Relaxed structures from a DFT study of Ni on Cu's site at the 1/2⟨110⟩ 60° dislocation in Cu (Fm-3m)

They can include metastable forms and reference structures, such as a clean host or a free molecule. Learned potentials proposed many of the starting structures, and made any amorphous part.

The defect in the dipole's cell (Cu629Ni), relaxed in PBEsol with the first 426 atoms held:
630
Lattice="38.3183 0 -0.6299 1.134 24.7042 0.6525 0 0 7.559" pbc="T T T"
Cu 18.339 0.992 -0.262
Cu 37.302 9.267 -0.253
Cu 22.832 0.849 -0.23
Cu 27.319 0.823 -0.156
Cu 19.851 2.97 -0.183
Cu 34.447 11.239 -0.177
Cu 31.819 0.883 -0.057
Cu 24.316 2.868 -0.147
Cu 28.772 2.868 -0.083
Cu 25.798 4.902 -0.086
Cu 21.376 4.965 -0.121
Cu 16.905 5.121 -0.135
Cu 22.924 6.986 -0.073
Cu 27.272 6.958 -0.053
Cu 31.613 7.018 -0.056
Cu 18.603 7.118 -0.092
Cu 35.933 7.139 -0.117
Cu 33.022 9.123 -0.106
Cu 30.176 11.139 -0.064
Cu 31.607 13.244 -0.091
Cu 33.232 2.956 -0.027
Cu 37.722 3.107 0.033
Cu 30.205 4.933 -0.049
Cu 34.618 5.036 -0.019
Cu 24.434 9.028 -0.037
Cu 28.729 9.04 -0.048
Cu 20.152 9.137 -0.045
Cu 25.911 11.092 -0.016
Cu 21.645 11.161 -0.004
Cu 23.115 13.19 0.03
Cu 27.36 13.18 -0.005
Cu 28.777 15.287 0.007
Cu 30.151 17.4 0.036
Cu 24.568 15.238 0.063
Cu 20.353 15.375 0.083
Cu 25.974 17.339 0.115
Cu 21.868 17.389 0.132
Cu 24.024 19.441 0.17
Cu 28.649 19.459 0.201
Cu 1.882 7.311 0.271
Cu 25.514 21.459 0.269
Cu 22.476 23.546 0.329
Cu 30.078 21.494 0.379
Cu 26.986 23.493 0.387
Cu 31.522 23.528 0.525
Cu 0.779 5.183 0.729
Cu 3.948 3.23 0.837
Cu 20.588 0.906 1.011
Cu 16.083 1.089 0.986
Cu 11.574 1.232 0.953
Cu 8.514 3.272 1.002
Cu 5.376 5.264 1.049
Cu 25.073 0.823 1.06
Cu 22.087 2.905 1.091
Cu 26.544 2.857 1.143
Cu 17.604 3.058 1.067
Cu 13.071 3.241 1.051
Cu 19.151 5.034 1.129
Cu 14.624 5.216 1.125
Cu 9.965 5.306 1.124
Cu 38.073 7.225 1.056
Cu 35.164 9.186 1.094
Cu 33.741 13.292 1.095
Cu 29.57 0.842 1.157
Cu 34.068 0.947 1.237
Cu 31.001 2.902 1.207
Cu 23.59 4.921 1.154
Cu 28.002 4.907 1.194
Cu 32.408 4.977 1.225
Cu 20.756 7.04 1.176
Cu 25.098 6.959 1.198
Cu 29.444 6.98 1.209
Cu 33.777 7.071 1.185
Cu 16.478 7.215 1.163
Cu 8.213 7.37 1.197
Cu 12.332 7.409 1.169
Cu 26.582 9.021 1.222
Cu 22.288 9.067 1.22
Cu 30.876 9.075 1.191
Cu 18.027 9.23 1.212
Cu 13.807 9.441 1.219
Cu 28.043 11.108 1.226
Cu 32.311 11.181 1.15
Cu 29.481 13.21 1.22
Cu 30.89 15.311 1.211
Cu 32.265 17.403 1.168
Cu 35.471 3.026 1.258
Cu 36.843 5.107 1.274
Cu 23.778 11.107 1.253
Cu 19.519 11.247 1.256
Cu 15.279 11.455 1.26
Cu 25.239 13.164 1.277
Cu 20.992 13.262 1.296
Cu 16.753 13.47 1.3
Cu 22.46 15.28 1.336
Cu 26.672 15.254 1.301
Cu 18.243 15.485 1.344
Cu 4.005 7.338 1.35
Cu 23.921 17.324 1.386
Cu 28.05 17.378 1.352
Cu 19.789 17.499 1.393
Cu 15.524 17.684 1.382
Cu 26.353 19.438 1.435
Cu 21.692 19.502 1.432
Cu 17.148 19.687 1.429
Cu 30.935 19.482 1.532
Cu 23.237 21.484 1.509
Cu 18.7 21.659 1.49
Cu 14.21 21.822 1.469
Cu 15.713 23.815 1.548
Cu 27.796 21.473 1.567
Cu 24.729 23.501 1.611
Cu 20.22 23.628 1.573
Cu 32.362 21.517 1.75
Cu 29.252 23.505 1.707
Cu 33.785 23.576 1.852
Cu 1.669 3.186 1.986
Cu 13.827 1.177 2.232
Cu 6.231 3.251 2.2
Cu 3.078 5.236 2.17
Cu 22.832 0.849 2.29
Cu 18.339 0.992 2.257
Cu 19.851 2.97 2.336
Cu 15.343 3.156 2.32
Cu 10.794 3.279 2.294
Cu 37.302 9.267 2.267
Cu 34.447 11.239 2.343
Cu 27.319 0.823 2.363
Cu 24.316 2.868 2.373
Cu 28.772 2.868 2.437
Cu 25.798 4.902 2.434
Cu 21.376 4.965 2.399
Cu 16.905 5.121 2.384
Cu 7.662 5.286 2.365
Cu 12.299 5.29 2.387
Cu 22.924 6.986 2.447
Cu 18.603 7.118 2.427
Cu 35.933 7.139 2.403
Cu 14.389 7.326 2.424
Cu 10.282 7.41 2.438
Cu 33.022 9.123 2.414
Cu 31.607 13.244 2.429
Cu 33.018 15.344 2.383
Cu 31.819 0.883 2.463
Cu 33.232 2.956 2.492
Cu 30.205 4.933 2.47
Cu 34.618 5.036 2.501
Cu 27.272 6.958 2.466
Cu 31.613 7.018 2.463
Cu 6.117 7.343 2.503
Cu 24.434 9.028 2.483
Cu 28.729 9.04 2.472
Cu 20.152 9.137 2.475
Cu 15.915 9.339 2.473
Cu 11.7 9.499 2.49
Cu 25.911 11.092 2.504
Cu 30.176 11.139 2.456
Cu 21.645 11.161 2.515
Cu 17.398 11.351 2.517
Cu 13.156 11.537 2.525
Cu 23.115 13.19 2.549
Cu 27.36 13.18 2.514
Cu 28.777 15.287 2.526
Cu 37.722 3.107 2.552
Cu 18.872 13.364 2.558
Cu 14.627 13.561 2.56
Cu 24.568 15.238 2.583
Cu 20.353 15.375 2.603
Cu 16.121 15.583 2.602
Cu 25.974 17.339 2.635
Cu 30.151 17.4 2.555
Cu 21.868 17.389 2.652
Cu 17.672 17.601 2.65
Cu 24.025 19.441 2.689
Cu 28.649 19.459 2.72
Cu 19.401 19.596 2.692
Cu 14.919 19.76 2.68
Cu 16.449 21.751 2.742
Cu 1.882 7.311 2.79
Cu 25.514 21.459 2.788
Cu 20.964 21.561 2.758
Cu 22.476 23.546 2.849
Cu 17.964 23.725 2.821
Cu 13.468 23.881 2.791
Cu 30.078 21.494 2.898
Cu 26.986 23.493 2.907
Cu 31.522 23.528 3.045
Cu 0.779 5.183 3.249
Cu 3.948 3.23 3.357
Cu 20.588 0.906 3.531
Cu 16.083 1.089 3.505
Cu 11.574 1.232 3.472
Cu 8.514 3.272 3.521
Cu 25.073 0.823 3.579
Cu 22.087 2.905 3.61
Cu 17.604 3.058 3.587
Cu 13.071 3.241 3.571
Cu 19.151 5.034 3.649
Cu 14.624 5.216 3.644
Cu 5.376 5.264 3.569
Cu 9.965 5.306 3.644
Cu 38.073 7.225 3.576
Cu 35.164 9.186 3.614
Cu 33.741 13.292 3.615
Cu 29.57 0.842 3.676
Cu 26.544 2.857 3.662
Cu 31.001 2.902 3.727
Cu 23.59 4.921 3.674
Cu 28.002 4.907 3.713
Cu 32.408 4.977 3.744
Cu 20.756 7.04 3.696
Cu 25.098 6.959 3.718
Cu 29.444 6.98 3.729
Cu 33.777 7.071 3.705
Cu 16.478 7.215 3.683
Cu 8.213 7.37 3.717
Cu 12.332 7.409 3.689
Cu 26.582 9.021 3.741
Cu 22.288 9.067 3.739
Cu 30.876 9.075 3.711
Cu 18.027 9.23 3.732
Cu 13.807 9.441 3.739
Cu 28.043 11.108 3.746
Cu 32.311 11.181 3.669
Cu 29.481 13.21 3.74
Cu 30.89 15.311 3.731
Cu 32.265 17.403 3.688
Cu 34.068 0.947 3.757
Cu 35.471 3.026 3.777
Cu 36.843 5.107 3.793
Cu 23.778 11.107 3.772
Cu 19.519 11.247 3.776
Cu 15.279 11.455 3.779
Cu 25.239 13.164 3.796
Cu 20.992 13.262 3.816
Cu 16.753 13.47 3.819
Cu 26.672 15.254 3.821
Cu 4.005 7.338 3.87
Cu 22.46 15.28 3.855
Cu 18.243 15.485 3.864
Cu 23.921 17.324 3.905
Cu 28.05 17.378 3.872
Cu 19.789 17.499 3.913
Cu 15.524 17.684 3.902
Cu 17.148 19.687 3.948
Cu 26.353 19.438 3.955
Cu 21.692 19.502 3.951
Cu 23.237 21.484 4.028
Cu 18.7 21.659 4.01
Cu 14.21 21.822 3.989
Cu 30.935 19.482 4.052
Cu 27.796 21.473 4.087
Cu 24.729 23.501 4.13
Cu 20.22 23.628 4.093
Cu 15.713 23.815 4.068
Cu 29.252 23.505 4.226
Cu 32.362 21.517 4.27
Cu 33.785 23.576 4.372
Cu 1.669 3.186 4.505
Cu 6.231 3.251 4.719
Cu 3.078 5.236 4.69
Cu 22.832 0.849 4.81
Cu 18.339 0.992 4.777
Cu 13.827 1.177 4.751
Cu 15.343 3.156 4.84
Cu 10.794 3.279 4.814
Cu 37.302 9.267 4.786
Cu 27.319 0.823 4.883
Cu 24.316 2.868 4.892
Cu 19.851 2.97 4.856
Cu 21.376 4.965 4.919
Cu 16.905 5.121 4.904
Cu 7.662 5.286 4.885
Cu 12.299 5.29 4.907
Cu 18.603 7.118 4.947
Cu 35.933 7.139 4.922
Cu 14.389 7.326 4.943
Cu 33.022 9.123 4.934
Cu 34.447 11.239 4.862
Cu 31.607 13.244 4.948
Cu 33.018 15.344 4.902
Cu 31.819 0.883 4.982
Cu 28.772 2.868 4.956
Cu 33.232 2.956 5.012
Cu 25.798 4.902 4.953
Cu 30.205 4.933 4.99
Cu 34.618 5.036 5.02
Cu 22.924 6.986 4.966
Cu 27.272 6.958 4.986
Cu 31.613 7.018 4.983
Cu 6.117 7.343 5.022
Cu 10.282 7.41 4.958
Cu 24.434 9.028 5.003
Cu 28.729 9.04 4.992
Cu 20.152 9.137 4.994
Cu 15.915 9.339 4.992
Cu 11.7 9.499 5.01
Cu 25.911 11.092 5.023
Cu 30.176 11.139 4.975
Cu 21.645 11.161 5.035
Cu 17.398 11.351 5.037
Cu 13.156 11.537 5.045
Cu 27.36 13.18 5.034
Cu 28.777 15.287 5.046
Cu 37.722 3.107 5.072
Cu 23.115 13.19 5.069
Cu 18.872 13.364 5.078
Cu 14.627 13.561 5.08
Cu 24.568 15.238 5.102
Cu 20.353 15.375 5.122
Cu 16.121 15.583 5.122
Cu 30.151 17.4 5.075
Cu 25.974 17.339 5.155
Cu 21.868 17.389 5.172
Cu 17.672 17.601 5.17
Cu 24.024 19.441 5.209
Cu 28.649 19.459 5.24
Cu 19.401 19.596 5.211
Cu 14.919 19.76 5.199
Cu 1.882 7.311 5.31
Cu 25.514 21.459 5.308
Cu 20.964 21.561 5.278
Cu 16.449 21.751 5.262
Cu 17.964 23.725 5.341
Cu 13.468 23.881 5.311
Cu 30.078 21.494 5.418
Cu 22.476 23.546 5.368
Cu 26.986 23.493 5.427
Cu 31.522 23.528 5.564
Cu 0.779 5.183 5.768
Cu 3.948 3.23 5.877
Cu 16.083 1.089 6.025
Cu 11.574 1.232 5.992
Cu 8.514 3.272 6.041
Cu 25.073 0.823 6.099
Cu 20.588 0.906 6.05
Cu 22.087 2.905 6.13
Cu 17.604 3.058 6.107
Cu 13.071 3.241 6.09
Cu 5.376 5.264 6.088
Cu 38.073 7.225 6.096
Cu 35.164 9.186 6.133
Cu 33.741 13.292 6.134
Cu 29.57 0.842 6.196
Cu 26.544 2.857 6.182
Cu 31.001 2.902 6.247
Cu 23.59 4.921 6.194
Cu 28.002 4.907 6.233
Cu 19.151 5.034 6.168
Cu 14.624 5.216 6.164
Cu 9.965 5.306 6.164
Cu 20.756 7.04 6.215
Cu 25.098 6.959 6.237
Cu 29.444 6.98 6.249
Cu 33.777 7.071 6.224
Cu 16.478 7.215 6.202
Cu 8.213 7.37 6.236
Cu 12.332 7.409 6.209
Cu 30.876 9.075 6.231
Cu 32.311 11.181 6.189
Cu 32.265 17.403 6.207
Cu 34.068 0.947 6.277
Cu 35.471 3.026 6.297
Cu 32.408 4.977 6.264
Cu 36.843 5.107 6.313
Cu 26.582 9.021 6.261
Cu 22.288 9.067 6.259
Cu 18.027 9.23 6.251
Cu 13.807 9.441 6.258
Cu 23.778 11.107 6.292
Cu 28.043 11.108 6.265
Cu 19.519 11.247 6.296
Cu 15.279 11.455 6.299
Cu 25.239 13.164 6.316
Cu 29.481 13.21 6.259
Cu 20.992 13.262 6.335
Cu 16.753 13.47 6.339
Cu 26.672 15.254 6.34
Cu 30.89 15.311 6.251
Cu 4.005 7.338 6.389
Cu 22.46 15.28 6.375
Cu 18.243 15.485 6.384
Cu 23.921 17.324 6.425
Cu 28.05 17.378 6.392
Cu 19.789 17.499 6.433
Cu 15.524 17.684 6.422
Cu 26.353 19.438 6.475
Cu 21.692 19.502 6.471
Cu 17.148 19.687 6.468
Cu 23.237 21.484 6.548
Cu 18.7 21.659 6.53
Cu 14.21 21.822 6.509
Cu 30.935 19.482 6.572
Cu 27.796 21.473 6.606
Cu 24.729 23.501 6.65
Cu 20.22 23.628 6.614
Cu 15.713 23.815 6.588
Cu 29.252 23.505 6.746
Cu 32.362 21.517 6.789
Cu 33.785 23.576 6.892
Cu 1.669 3.186 7.025
Cu 6.231 3.251 7.239
Cu 3.078 5.236 7.209
Cu 13.827 1.177 7.271
Cu 10.794 3.279 7.334
Cu 15.343 3.156 7.359
Cu 7.662 5.286 7.405
Cu 12.299 5.29 7.426
Cu 33.018 15.344 7.422
Cu 6.117 7.343 7.542
Cu 14.389 7.326 7.463
Cu 10.282 7.41 7.478
Cu 15.915 9.339 7.512
Cu 11.7 9.499 7.53
Cu 17.398 11.351 7.556
Cu 13.156 11.537 7.565
Cu 18.872 13.364 7.599
Cu 14.627 13.561 7.599
Cu 16.121 15.583 7.641
Cu 17.672 17.601 7.689
Cu 19.401 19.596 7.732
Cu 14.919 19.76 7.72
Cu 20.964 21.561 7.798
Cu 16.449 21.751 7.781
Cu 13.468 23.881 7.83
Cu 17.964 23.725 7.86
Cu 36.322 1.026 0.007
Cu 33.239 19.514 0.436
Cu 34.639 21.571 0.59
Cu 36.044 23.65 0.635
Cu 2.519 1.177 0.718
Cu 37.776 19.651 0.663
Cu 39.149 21.731 0.675
Cu 36.522 17.538 0.843
Cu 7.054 1.238 0.868
Cu 38.011 13.446 0.907
Cu 36.582 11.314 0.997
Cu 35.156 15.408 1.003
Cu 9.595 9.494 1.25
Cu 5.379 9.436 1.329
Cu 6.79 11.54 1.328
Cu 11.031 11.575 1.277
Cu 8.229 13.64 1.326
Cu 12.495 13.624 1.303
Cu 9.694 15.72 1.334
Cu 13.987 15.659 1.338
Cu 3.888 19.764 1.341
Cu 2.235 23.808 1.326
Cu 2.534 11.462 1.441
Cu 3.963 13.574 1.394
Cu 1.114 15.572 1.445
Cu 5.396 15.687 1.364
Cu 2.514 17.683 1.371
Cu 6.826 17.767 1.353
Cu 11.183 17.778 1.361
Cu 8.284 19.835 1.368
Cu 12.701 19.811 1.406
Cu 5.296 21.845 1.356
Cu 9.751 21.881 1.422
Cu 6.732 23.903 1.413
Cu 1.119 9.351 1.524
Cu 11.226 23.913 1.505
Cu 0.261 1.108 1.929
Cu 35.529 19.575 1.855
Cu 36.9 21.653 1.904
Cu 38.301 23.733 1.926
Cu 38.668 17.619 2.03
Cu 4.784 1.218 2.052
Cu 9.318 1.247 2.18
Cu 38.717 11.397 2.161
Cu 37.292 15.494 2.155
Cu 34.391 17.446 2.242
Cu 35.877 13.363 2.261
Cu 36.322 1.026 2.526
Cu 7.49 9.461 2.541
Cu 4.665 11.508 2.634
Cu 8.91 11.567 2.556
Cu 6.097 13.614 2.612
Cu 10.362 13.649 2.57
Cu 7.546 15.707 2.601
Cu 11.843 15.706 2.594
Ni 4.667 17.732 2.61
Cu 13.358 17.744 2.632
Cu 9.006 17.784 2.612
Cu 1.677 19.719 2.58
Cu 6.078 19.804 2.61
Cu 10.491 19.835 2.648
Cu 3.068 21.795 2.589
Cu 7.521 21.872 2.648
Cu 4.483 23.868 2.623
Cu 3.256 9.407 2.669
Cu 1.83 13.521 2.714
Cu 3.26 15.641 2.65
Cu 11.979 21.865 2.71
Cu 8.981 23.917 2.725
Cu 33.239 19.514 2.955
Cu 34.638 21.571 3.11
Cu 2.519 1.177 3.238
Cu 37.775 19.651 3.183
Cu 39.149 21.731 3.195
Cu 36.044 23.65 3.155
Cu 7.054 1.238 3.387
Cu 38.011 13.447 3.426
Cu 36.522 17.537 3.363
Cu 36.582 11.314 3.517
Cu 35.156 15.408 3.523
Cu 5.379 9.436 3.85
Cu 9.595 9.493 3.77
Cu 6.79 11.54 3.847
Cu 11.031 11.575 3.796
Cu 8.229 13.64 3.845
Cu 12.495 13.624 3.823
Cu 3.887 19.764 3.85
Cu 2.235 23.808 3.846
Cu 3.964 13.574 3.913
Cu 5.396 15.687 3.873
Cu 9.694 15.72 3.854
Cu 13.987 15.659 3.858
Cu 2.514 17.684 3.88
Cu 6.826 17.767 3.861
Cu 11.183 17.778 3.881
Cu 8.285 19.835 3.887
Cu 12.701 19.811 3.926
Cu 5.296 21.845 3.875
Cu 9.751 21.881 3.942
Cu 6.732 23.903 3.932
Cu 1.12 9.351 4.043
Cu 2.534 11.463 3.961
Cu 1.113 15.572 3.964
Cu 11.226 23.913 4.025
Cu 0.261 1.108 4.449
Cu 35.53 19.575 4.375
Cu 36.9 21.653 4.423
Cu 38.301 23.732 4.446
Cu 38.669 17.619 4.548
Cu 4.784 1.218 4.572
Cu 9.318 1.247 4.7
Cu 38.717 11.397 4.68
Cu 37.292 15.494 4.675
Cu 35.877 13.363 4.781
Cu 34.391 17.446 4.761
Cu 36.322 1.026 5.046
Cu 7.49 9.462 5.06
Cu 8.91 11.568 5.076
Cu 6.096 13.615 5.13
Cu 10.361 13.649 5.09
Cu 7.544 15.709 5.12
Cu 11.842 15.706 5.114
Cu 4.669 17.733 5.122
Cu 9.005 17.784 5.13
Cu 1.678 19.718 5.099
Cu 6.085 19.814 5.129
Cu 3.069 21.794 5.108
Cu 4.483 23.867 5.143
Cu 3.256 9.406 5.188
Cu 4.665 11.508 5.153
Cu 1.828 13.518 5.234
Cu 3.255 15.632 5.17
Cu 13.358 17.744 5.152
Cu 10.491 19.836 5.168
Cu 7.524 21.876 5.167
Cu 11.98 21.865 5.229
Cu 8.981 23.918 5.245
Cu 33.241 19.514 5.475
Cu 34.639 21.571 5.629
Cu 37.775 19.651 5.702
Cu 39.149 21.731 5.715
Cu 36.044 23.65 5.675
Cu 2.519 1.177 5.757
Cu 7.054 1.239 5.907
Cu 38.011 13.446 5.946
Cu 36.522 17.537 5.882
Cu 36.582 11.314 6.036
Cu 35.156 15.408 6.043
Cu 9.594 9.494 6.289
Cu 11.031 11.574 6.316
Cu 12.496 13.624 6.342
Cu 5.379 9.436 6.369
Cu 6.789 11.541 6.367
Cu 3.963 13.573 6.433
Cu 8.228 13.641 6.365
Cu 5.398 15.679 6.398
Cu 9.693 15.721 6.374
Cu 13.986 15.659 6.378
Cu 2.507 17.682 6.405
Cu 6.834 17.769 6.387
Cu 11.183 17.778 6.401
Cu 3.886 19.772 6.375
Cu 8.286 19.836 6.407
Cu 12.702 19.811 6.446
Cu 5.297 21.847 6.395
Cu 2.235 23.808 6.366
Cu 2.533 11.462 6.481
Cu 1.113 15.571 6.484
Cu 9.752 21.882 6.461
Cu 6.733 23.904 6.452
Cu 11.227 23.913 6.545
Cu 1.119 9.351 6.563
Cu 35.53 19.575 6.895
Cu 36.901 21.653 6.943
Cu 0.261 1.108 6.969
Cu 38.302 23.732 6.966
Cu 4.784 1.218 7.091
Cu 38.669 17.619 7.07
Cu 9.318 1.247 7.22
Cu 38.717 11.397 7.2
Cu 37.293 15.494 7.194
Cu 35.877 13.363 7.3
Cu 34.391 17.446 7.281
Cu 7.49 9.462 7.58
Cu 8.909 11.568 7.596
Cu 10.361 13.649 7.609
Cu 7.544 15.709 7.642
Cu 11.842 15.706 7.633
Cu 1.678 19.717 7.62
Cu 6.085 19.814 7.649
Cu 3.069 21.794 7.63
Cu 3.256 9.407 7.708
Cu 4.665 11.508 7.673
Cu 6.096 13.615 7.653
Cu 3.255 15.632 7.69
Cu 4.668 17.732 7.658
Cu 13.357 17.744 7.672
Cu 9.005 17.784 7.652
Cu 10.491 19.836 7.687
Cu 7.524 21.876 7.688
Cu 11.979 21.865 7.749
Cu 4.483 23.868 7.662
Cu 1.828 13.518 7.754
Cu 8.982 23.918 7.764

The defect in the perfect supercell (Cu242Ni), relaxed in PBEsol with the first 39 atoms held:
243
Lattice="19.6389 0 1.2598 10.9105 18.5157 1.2598 0 0 7.559" pbc="T T T"
Cu 6.546 6.172 1.26
Cu 8.001 8.229 1.26
Cu 7.274 4.115 2.52
Cu 8.728 6.172 2.52
Cu 5.819 8.229 2.52
Cu 10.183 8.229 2.52
Cu 23.276 8.229 2.52
Cu 16.002 10.287 2.52
Cu 20.366 10.287 2.52
Cu 17.457 12.344 2.52
Cu 18.912 14.401 2.52
Cu 6.546 6.172 3.78
Cu 8.001 8.229 3.78
Cu 18.184 10.287 3.78
Cu 19.639 12.344 3.78
Cu 7.274 4.115 5.039
Cu 8.728 6.172 5.039
Cu 5.819 8.229 5.039
Cu 10.183 8.229 5.039
Cu 23.276 8.229 5.039
Cu 16.002 10.287 5.039
Cu 20.366 10.287 5.039
Cu 17.457 12.344 5.039
Cu 18.912 14.401 5.039
Cu 6.546 6.172 6.299
Cu 8.001 8.229 6.299
Cu 18.184 10.287 6.299
Cu 19.639 12.344 6.299
Cu 7.274 4.115 7.559
Cu 8.728 6.172 7.559
Cu 5.819 8.229 7.559
Cu 10.183 8.229 7.559
Cu 23.276 8.229 7.559
Cu 16.002 10.287 7.559
Cu 20.366 10.287 7.559
Cu 17.457 12.344 7.559
Cu 18.912 14.401 7.559
Cu 18.184 10.287 8.819
Cu 19.639 12.344 8.819
Cu 2.176 0.001 1.259
Cu 6.546 0 1.26
Cu 10.913 0 1.26
Cu 15.286 0 1.255
Cu 16.734 2.046 1.255
Cu 3.635 2.057 1.26
Cu 8.001 2.057 1.26
Cu 12.368 2.056 1.26
Cu 5.091 4.114 1.26
Cu 9.456 4.114 1.26
Cu 13.821 4.113 1.26
Cu 10.911 6.172 1.26
Cu 15.275 6.17 1.26
Cu 12.365 8.229 1.26
Cu 9.456 10.288 1.26
Cu 13.82 10.287 1.26
Cu 10.91 12.346 1.26
Cu 12.364 14.403 1.261
Cu 4.361 0 2.52
Cu 8.729 0 2.52
Cu 13.098 -0.001 2.519
Cu 17.456 0 2.512
Cu 1.453 2.058 2.52
Cu 5.818 2.057 2.52
Cu 10.185 2.057 2.52
Cu 14.551 2.054 2.519
Cu 18.912 2.057 2.521
Cu 2.909 4.115 2.52
Cu 11.639 4.114 2.52
Cu 16.004 4.109 2.519
Cu 20.366 4.114 2.52
Cu 4.364 6.172 2.52
Cu 13.093 6.17 2.52
Cu 17.457 6.17 2.52
Cu 21.821 6.172 2.52
Cu 14.547 8.228 2.52
Cu 18.911 8.229 2.52
Cu 7.274 10.287 2.52
Cu 11.638 10.287 2.52
Cu 24.731 10.287 2.52
Cu 8.728 12.346 2.52
Cu 13.092 12.345 2.52
Cu 21.821 12.344 2.52
Cu 26.186 12.345 2.52
Cu 10.181 14.408 2.519
Cu 14.547 14.402 2.52
Cu 23.277 14.402 2.52
Cu 27.64 14.405 2.52
Cu 11.634 16.462 2.519
Cu 16.001 16.459 2.52
Cu 20.367 16.459 2.521
Cu 24.734 16.46 2.52
Cu 29.09 16.47 2.514
Cu 2.176 0.001 3.781
Cu 6.545 0 3.78
Cu 10.914 0 3.78
Cu 15.279 -0.002 3.78
Cu 19.635 0.002 3.78
Cu 3.635 2.057 3.78
Cu 8.002 2.057 3.779
Cu 12.368 2.056 3.78
Cu 16.733 2.053 3.78
Cu 5.091 4.114 3.78
Cu 9.456 4.114 3.78
Cu 13.822 4.112 3.78
Cu 18.184 4.113 3.78
Cu 10.911 6.172 3.78
Cu 15.276 6.169 3.78
Cu 19.639 6.172 3.78
Cu 12.366 8.228 3.78
Cu 16.73 8.228 3.78
Cu 21.094 8.23 3.78
Cu 9.456 10.288 3.78
Cu 13.819 10.288 3.78
Cu 22.549 10.287 3.779
Cu 10.909 12.348 3.78
Cu 15.274 12.345 3.78
Cu 24.004 12.345 3.78
Cu 12.364 14.404 3.78
Cu 16.729 14.402 3.78
Cu 21.094 14.402 3.78
Cu 25.458 14.402 3.78
Cu 13.817 16.46 3.78
Cu 18.183 16.459 3.78
Cu 22.551 16.459 3.78
Cu 26.913 16.459 3.78
Cu 4.362 0 5.04
Cu 8.729 0 5.039
Cu 13.098 -0.001 5.041
Cu 17.457 0 5.049
Cu 1.451 2.056 5.04
Cu 5.818 2.057 5.039
Cu 10.184 2.057 5.039
Cu 14.551 2.054 5.041
Cu 18.911 2.057 5.039
Cu 2.909 4.114 5.04
Cu 11.639 4.114 5.039
Cu 16.004 4.109 5.041
Cu 20.366 4.114 5.04
Cu 4.364 6.172 5.039
Cu 13.093 6.171 5.04
Cu 17.457 6.17 5.04
Cu 21.82 6.172 5.04
Cu 14.548 8.229 5.039
Cu 18.911 8.229 5.04
Cu 7.274 10.287 5.04
Cu 11.638 10.288 5.039
Cu 24.731 10.286 5.039
Cu 8.729 12.346 5.039
Cu 13.092 12.346 5.04
Cu 21.821 12.344 5.039
Cu 26.185 12.344 5.039
Cu 10.181 14.408 5.041
Cu 14.546 14.402 5.04
Cu 23.276 14.401 5.04
Cu 27.64 14.403 5.039
Cu 11.634 16.462 5.041
Cu 16 16.459 5.04
Cu 20.367 16.459 5.04
Cu 24.732 16.459 5.04
Cu 29.091 16.463 5.04
Cu 2.177 0 6.3
Cu 6.546 0 6.299
Cu 10.913 0 6.3
Cu 15.287 0 6.305
Cu 19.627 0.001 6.306
Cu 16.735 2.046 6.306
Cu 3.635 2.057 6.299
Cu 8.001 2.057 6.299
Cu 12.367 2.056 6.299
Cu 5.091 4.114 6.299
Cu 9.456 4.114 6.299
Cu 13.821 4.113 6.299
Cu 18.184 4.111 6.3
Cu 10.911 6.172 6.299
Cu 15.275 6.17 6.299
Cu 19.638 6.171 6.299
Cu 12.365 8.23 6.299
Cu 16.729 8.228 6.299
Cu 21.094 8.229 6.299
Cu 9.456 10.288 6.299
Cu 13.82 10.287 6.299
Cu 22.549 10.287 6.299
Cu 10.91 12.346 6.299
Cu 15.274 12.344 6.299
Cu 24.004 12.344 6.299
Cu 12.364 14.403 6.3
Cu 16.729 14.402 6.299
Cu 21.094 14.402 6.3
Cu 25.459 14.402 6.3
Cu 13.818 16.46 6.3
Cu 18.184 16.459 6.299
Cu 22.55 16.459 6.3
Cu 26.913 16.459 6.299
Cu 4.362 0 7.559
Cu 8.729 0 7.559
Cu 13.098 0 7.559
Ni 17.456 0 7.559
Cu 18.904 2.047 7.56
Cu 1.451 2.056 7.559
Cu 5.818 2.057 7.559
Cu 10.184 2.057 7.559
Cu 14.549 2.056 7.559
Cu 2.908 4.114 7.559
Cu 11.639 4.114 7.559
Cu 16.003 4.11 7.559
Cu 20.363 4.111 7.559
Cu 4.364 6.172 7.559
Cu 13.093 6.172 7.559
Cu 17.457 6.17 7.559
Cu 21.82 6.171 7.559
Cu 14.548 8.229 7.559
Cu 18.911 8.229 7.559
Cu 7.274 10.287 7.559
Cu 11.638 10.288 7.559
Cu 24.731 10.287 7.559
Cu 8.729 12.346 7.559
Cu 13.092 12.345 7.559
Cu 21.822 12.344 7.559
Cu 26.186 12.345 7.559
Cu 10.182 14.406 7.56
Cu 14.547 14.402 7.559
Cu 23.277 14.402 7.559
Cu 27.64 14.405 7.559
Cu 11.636 16.46 7.56
Cu 16.002 16.459 7.56
Cu 20.367 16.459 7.559
Cu 24.734 16.46 7.56
Cu 29.09 16.47 7.564
Cu 19.626 0.001 8.814
Cu 18.184 4.111 8.819
Cu 19.638 6.171 8.819
Cu 16.729 8.228 8.819
Cu 21.093 8.229 8.819
Cu 22.549 10.287 8.819
Cu 15.274 12.344 8.819
Cu 24.004 12.345 8.819
Cu 16.729 14.402 8.819
Cu 21.094 14.402 8.819
Cu 25.461 14.405 8.819
Cu 13.818 16.46 8.82
Cu 18.185 16.459 8.819
Cu 22.55 16.459 8.819
Cu 26.92 16.469 8.819
